Compound	Functional	Remark	Result
Ag (111) deposited on polar orthorhombic hafnia-structured HfO$_2$ (100)	r²SCAN+rVV10	-	spacing 2.21 Å
monolayer InSe contacted by Ti (11$\bar{2}$0)	r²SCAN+rVV10 with HSE06 band edges	the sheet didn't stay whole; this method failed a lab check: a barrier's change between two contacts, against spectra	electron barrier 0.990 eV; hole barrier 1.42 eV
R-3m YOF(0001) on Pmn21 Ag3PS4(010)	r²SCAN+rVV10 with HSE06 band edges	-	valence offset (film less substrate) -1.51 eV; conduction offset (film less substrate) 2.85 eV
FeSc in contact with a-Al$_2$O$_3$	r2SCAN meta-GGA	a learned potential made the glass; this method failed a lab check: effective work function on HfO₂	effective work function 3.47 eV
I4/mmm KrF2(112) on F-43m TiPtGe(110)	r²SCAN+rVV10 with HSE06 band edges	-	valence offset (film less substrate) -3.82 eV; conduction offset (film less substrate) -0.681 eV
NbGe$_2$ (0001) (P6$_2$22)/Mg$_4$Nb$_2$O$_9$ (0001) (P$\bar{3}$c1)	r²SCAN+rVV10	-	shortest distance across 2.19 Å; interface dipole 1.91 eV
P6/mmm BaAg5(0001) on C2/m Ni3Sn4(100)	r²SCAN+rVV10	-	shortest distance across 2.47 Å
NaLuS$_2$ (10$\bar{1}$4) (R$\bar{3}$m)/YScO$_3$ (001) (Pnma)	r²SCAN+rVV10	-	work of separation 1.09 J/m²; shortest distance across 2.07 Å; interface dipole -0.105 eV
ScAl$_3$ (100) (Pm$\bar{3}$m)/NbO (100) (Pm$\bar{3}$m)	r²SCAN+rVV10	-	work of separation 3.75 J/m²; shortest distance across 2.56 Å; contact potential 1.15 eV
Ti (10$\bar{1}$0) (P6$_3$/mmc)/InSbS$_3$ (001) (Pnma)	r²SCAN+rVV10	-	shortest distance across 2.35 Å; interface dipole -0.479 eV
HfSiS (001) (P4/nmm)/Ge (100) (Fd$\bar{3}$m)	r²SCAN+rVV10	-	shortest distance across 2.56 Å; interface dipole 0.316 eV
TaMoN (001) (P4/nmm)/PbPo (100) (Fm$\bar{3}$m)	r²SCAN+rVV10	-	shortest distance across 3.16 Å; interface dipole -1.11 eV
monolayer MoTe$_2$ contacted by TaN (100)	r²SCAN+rVV10 with HSE06 band edges	this method failed a lab check: a barrier's change between two contacts, against spectra	electron barrier 0.463 eV; hole barrier 0.913 eV
Al (100) (Fm$\bar{3}$m)/Si (100) (Fd$\bar{3}$m), coincidence cell 4	r²SCAN+rVV10	-	shortest distance across 2.44 Å; interface dipole -0.253 eV
Co (0001) deposited on WO$_3$ (001)	r²SCAN+rVV10	-	spacing 1.40 Å
Mo$_x$W$_{1-x}$Te$_2$ (x = 0.25)/PtSe$_2$ heterobilayer	r²SCAN+rVV10 with HSE06 band edges	-	electron barrier from the lower sheet into the upper 0.355 eV